Computed values

At the HSE06 level, the complex formed by carbon replacing oxygen and nitrogen replacing oxygen in sapphire (alumina) (charge +2, spin 1/2, about C1 symmetry, nucleus: Al with 5 O at 1.86 to 2.00 Å and 1 N at 1.96 Å, 2.86 Å from the atom with the most spin) (remark: the sign means little, as η is near 1) shows an e²qQ/h of ²⁷Al of -2.93 MHz and an asymmetry of the EFG tensor of 0.95.
At the PBEsol on HSE06 geometries level, arsenic replacing aluminum in aluminum nitride (charge -1, spin 1/2, about Cs symmetry, nucleus: Al with 4 N at 1.87 to 1.88 Å, 3.2 Å from the atom with the most spin, mean of 2 alike) (remark: this charge is never the stable one) shows an e²qQ/h of ²⁷Al of 2.72 MHz and a site spin magnetisation (Voronoi-cell integration) of 0.004 electrons.